Computed values

r²SCAN run on (Mg, Hf)-codoped w-AlN with Mg on 8.33% and Hf on 8.33% of cation sites, (0001) film at -1% biaxial strain, one quasi-random Al40Mg4Hf4N48 cell, single domain (remark: the same calculation in r2SCAN+rVV10 missed its lab check) finished: d33,f (clamped film, out-of-plane) = 4.91 pm/V
HSE06-D3//r2SCAN+rVV10 run on atomic O adsorbed on GaAs(100)-(2×2), ending in As-S pairs, coverage 0.78 per nm² (remark: not checked against measurements; a bond of the surface opens) finished: adsorption energy (negative if bound) = -4.74 eV, adsorption energy relative to ½ O₂ = -2.02 eV
LDA run on Be-doped rock-salt MgO (2 Be replacing Mg in 16 formula units), one quasi-random cell, (001) film clamped to the lattice of TiN, space group P1, pseudocubic axes a ≤ b (remark: not checked against measurements; includes local shifts around the defects) finished: mean polar displacement Δ_Mg along a = 0.028 Å, average b-axis polar displacement of magnesium atoms = 0.012 Å, avg. Mg polar shift ∥ c = 0.023 Å, ionic contribution to the polarization based on formal charges = 19.1 μC/cm²
rev-vdW-DF2 run on pristine (111) facet of Cu, ordered monolayer of the sulfonic acid C4H10O3S (R-SO3H → RSO3* + ½ H2, R = butyl), 3.64 molecules per nm², 1 per cell (remark: not checked against measurements) finished: energy change per molecule on reaction of the gas with the uncoated surface (negative if energy is released) = -1.15 eV, grafting energy per unit area from the vapour onto the ungrafted surface (negative = favourable) = -4.2 eV/nm², φ (uncoated substrate) = 5.07 eV
r2SCAN (VASP) run on Ru (space group Fm-3m), W on Ru's site at the intrinsic stacking fault on (111) (remark: this method missed its lab check; no larger than its uncertainty) finished: change in fault energy per 1% of sites, estimated for a dilute random solid solution = -1.7 mJ/m²
GGA-PBEsol run on F on O's site in a stack of amorphous HfO2 and amorphous SiO2 between TiN(001) electrodes with 1.7 more O per nm², 2.1 Å from the electrode's outer plane at interface 1 (with the amorphous HfO2), at a site bonded to 2 Hf + 1 Ti, 8.6×10¹³ per cm² (remark: one site in one model) finished: number of electrons the electrode gains from the defect, from Bader analysis = 0.43, atoms-in-molecules (AIM) net charge on the fluorine atom = -0.78 e
rev-vdW-DF2 run on Si-terminated MoSi₂(10-11) slab (hexagonal bulk structure) with CH₂ adsorbed finished: shortest adsorbate-to-substrate C–Si bond distance = 1.89 Å, d(C–H) in the adsorbate = 1.10 Å
RPBE on rescaled r2SCAN geometries run on W (space group No. 229), free-standing [110] NW (diameter 0.8 nm), 14 atoms per repeat (remark: not checked against measurements) finished: per-atom excess energy E_exc vs. bulk (0 K) = 1.750 eV/atom, excess energy normalized by the nominal surface area at 0 K = 3.44 J/m^2
r2SCAN+rVV10 run on antipolar Pbca ZrO₂ (210) slab in vacuum (5 cation layers), indexed on a 10.1 × 5.3 × 5.1 Å cell, bare (remark: this method missed its lab check) finished: deviation of the cation interplanar spacing d_1,2 from its bulk value (planes indexed from the higher-vacuum-level surface) = -9.9 %, deviation of the cation interplanar spacing d_2,3 from its bulk value (planes indexed from the higher-vacuum-level surface) = 3.4 %, deviation of the cation interplanar spacing d_3,4 from its bulk value (planes indexed from the higher-vacuum-level surface) = 5.9 %, deviation of the cation interplanar spacing d_4,5 from its bulk value (planes indexed from the higher-vacuum-level surface) = -15.9 %
r²SCAN run on amorphous multicomponent oxide with In, Ga and Zn cations in a mole ratio of 3:1:2, In atom (bonded to 5 O at 2.08 to 2.25 Å), defect-free, quenched sample 1 (remark: such values missed their lab check, which had only other elements; a learned potential made the glass) finished: nuclear quadrupole interaction constant C_Q(¹¹⁵In) = -134 MHz, electric-field-gradient (EFG) asymmetry η = 0.57
HSE06 run on GaN with SiO₂ films on its polar faces, O atom (bonded to 1 Si at 1.59 Å and 1 Ga at 1.78 Å with an angle of 131°; 1.5 Å into the amorphous SiO2 from the interface at the N face (000-1) of GaN) in a stack (remark: one small model of the interface) finished: ground-state IAO charge of O = -0.87 e
HSE06 run on gamma-InSe (space group No. 160), interstitial tantalum atom (remark: a lower state may be missing; a charge may not be stable; a further charge may be stable; this method missed its lab check) finished: highest stable charge q = 3 e